First-principles data

formula; space group; theory; remark; result
YMgPd4Al2; R-3m; r2SCAN; metallic, and in good metals electrons carry most of the heat; "K/G 2.93; vl 4.69 km s⁻¹; transverse sound velocity 2.27 km s⁻¹; average speed of sound 2.55 km s⁻¹; Debye temperature TD 297 K; κ_min 0.78 W/(m·K)"
ZrPu3Rb4Se8; R-3m, No. 166; r2SCAN+rVV10; -; "minimum zirconium–selenium bond distance d_min 2.76 Å; minimum plutonium–selenium bond distance d_min 2.93 Å; minimum rubidium–selenium bond distance d_min 3.37 Å"
Sc2InAlC; P4/mmm; r2SCAN; -; "small-sphere absorption in water over the 400–700 nm range 14 μm²/μm³; small-sphere absorption in water over the 700–1350 nm range 5.0 μm²/μm³"
Re3TlS4Cl2; P-1, No. 2; r2SCAN+rVV10; -; "24 component of the elastic stiffness tensor in Voigt notation 1.2 GPa; 25 component of the elastic stiffness tensor in Voigt notation 0.4 GPa; 26 component of the elastic stiffness tensor in Voigt notation 1.6 GPa; 34 component of the elastic stiffness tensor in Voigt notation 1.6 GPa; 35 component of the elastic stiffness tensor in Voigt notation 2.1 GPa; 36 component of the elastic stiffness tensor in Voigt notation 4.0 GPa"
K2Sc2SnSe6; C2/m; r2SCAN+rVV10; -; "abs(CQ) for Sc 1.01 MHz; Sc NQR frequency ν_NQR (highest line) 0.208 MHz; principal component of the electric field gradient at the tin site -3.37 ×10²¹ V/m²; Sn-site field-gradient asymmetry parameter 0.45"
MgMn2(BO3)2; R-3; r2SCAN+U; -; "K/G 2.28; vl 7.49 km s⁻¹; transverse sound velocity 3.94 km s⁻¹; average speed of sound 4.41 km s⁻¹; Debye temperature TD 613 K; κ_min 1.9 W/(m·K)"
Sr2Pd4CuSn3; P-4m2; r2SCAN; metallic, and in good metals electrons carry most of the heat; "K/G 5.23; vl 3.69 km s⁻¹; transverse sound velocity 1.44 km s⁻¹; average speed of sound 1.63 km s⁻¹; Debye temperature TD 173 K; κ_min 0.46 W/(m·K)"
LaScAs2O8; P-3m1, No. 164; r2SCAN; -; "minimum arsenic–oxygen bond distance d_min 1.67 Å; minimum scandium–oxygen bond distance d_min 2.07 Å; minimum lanthanum–oxygen bond distance d_min 2.57 Å"